We ran r2SCAN meta-GGA on an O atom (bonded to 1 In, 1 Ga and 2 Zn; 2.85 Å from the defect) at interstitial H (charge +1; as a hydroxyl; nearest metals Zn at 2.2 Å, In at 2.6 Å, Ga at 2.7 Å, In at 2.8 Å and Ga at 2.9 Å) in amorphous InGaZnO4 (a-InGaZnO4) (remark: such values missed their lab check; a learned potential made the glass) and found that its C_Q(¹⁷O) is 1.20 MHz and its electric field gradient asymmetry parameter is 0.85.